First-principles data

According to rev-vdW-DF2, CH3CH2I(ads) → CH2CH2I(ads) + H(ads) on Me-amd-precovered (2.5 nm⁻²) Rh(111) (1.57 nm² cell, Me-amd: N,N'-dimethylacetamidinate) (remark: this method missed its lab check on clean surfaces' barriers; a reactant or product has no intact minimum) has an activation energy (E_a) relative to the adsorbed reactant state of 1.00 eV and a transition-state level on the energy profile, with the gas-phase reactant as zero of -0.03 eV.